Simulation summary

formula & symmetry & system & method & remark & result \\
\hline
LiAlS₂ & P6₃/mmc & - & G0W0+BSE & - & binding energy of the lowest direct exciton 0.364 eV; refractive index at 589 nm with excitons 2.351 \\
WCuSe₂ & P6₃mc & - & r2SCAN meta-GGA & - & volume 17.9 Å³/atom \\
Na₂CdCl₄ & Cmmm & - & PET-OMat-S (machine-learned potential) & - & volume 26.3 Å³/atom \\
MgCd2HgTe4 & P-42m & at 1 GPa & DFT (PBEsol) & without LO-TO splitting & top optical phonon 256 cm-1 \\
Mo4RuAlN2 & P-6m2 & on the lattice of Ti4RuAlN2 & HISS & - & density of states within about 0.2 eV of the Fermi level 0.808 states/eV per atom \\
Hf₂MnVPt₄ & Cmmm & - & HSE06 hybrid DFT & without LO-TO splitting & top optical phonon 236 cm-1 \\
Au₂AgPdIn₂ & C2 & - & DFT (PBEsol) & - & Poisson's ratio (Hill average) 0.405; longitudinal speed of sound in a polycrystal 3.472 km/s; transverse speed of sound in a polycrystal 1.391 km/s; elastic Debye temperature 179.9 K \\
LiSnBr₃ & P2₁/m & +1.12% [100]/[010] shear strain & DFT (PBEsol) & - & static permittivity 14.7 \\